DFT results

Calculations on the (100) surface of TaPd3 (Pmmn) (9.1-Å-thick slab) with PET-OMAD-S (machine-learned potential) yield a specific surface energy of 1.95 J m-2. Calculations on Ni3Co4Al (P4/mmm) with GGA-PBEsol yield a length of lattice vector a of 3.447 Å, a length of lattice vector c of 7.189 Å, a calculated density of 8.529 g/cm^3, a mean nearest-neighbour distance of 2.438 Å and an average distance from Al to its 12 nearest neighbors of 2.499 Å. With SCAN+rVV10, we obtain for the (11-20) surface of AgBr3 (R-3m) (8.4-Å-thick slab) an electron affinity (EA) of 5.45 eV. With HSE06 hybrid DFT, we obtain for the (001) surface of TlCl (Fm-3m) (9.5-Å-thick slab) a calculated band gap of 3.71 eV. As measured, bulk TlCl (CsCl structure, Pm-3m) has a band gap of 3.25 eV (4.2 K, indirect, X6+ to R6-). Calculations on the (100) surface of V4NiGa (Cmmm) (7.8-Å-thick slab) with MVS yield a N(E) within ~0.2 eV of EF of 0.962 states/eV per atom. With r2SCAN meta-GGA, we obtain for Co_Ge in Y2GeO5 (C2/c) (1/4 substitution) a net magnetic moment of the simulation cell (spin only) of 5 Bohr magnetons and a largest local magnetic moment (spin contribution) of 3.072 Bohr magnetons. Calculations on neutral B_i in ZrMnRh2 (P4/mmm) (32-atom cell, chemical potentials of the pure elements) with MACE-MPA-0 (machine-learned potential) (remark: not the ground state) yield a formation enthalpy of 0.61 eV. Calculations on the (110) surface of CdHgTe2 (I-42d) (13.8-Å-thick slab) with EV93 yield an electron affinity (EA) of 3.79 eV. Calculations on the (010) surface of RbKPt2O4 (Amm2) (7.1-Å-thick slab) with DFT-LDA (remark: doubtful: it includes the strain energy of another functional's geometry) yield a specific surface energy of 0.33 J m-2. Calculations on Mg substituting for Ca in CaRh2 (Fd-3m) (1 in 8) with r2SCAN meta-GGA (remark: doubtful) yield a substitution energy of 0.49 eV. Calculations on Ga_Zn in Au3Zn (P-6m2) (1/9 substitution) with HSE06 hybrid DFT (remark: doubtful: it includes the strain energy of another functional's geometry) yield a substitution energy of -0.10 eV. With r2SCAN meta-GGA, we obtain for the (100) surface of Hf5RhSb2 (I4/mcm) (10.9 Å film) a N(E) within ~0.2 eV of EF of 0.901 states/eV per atom.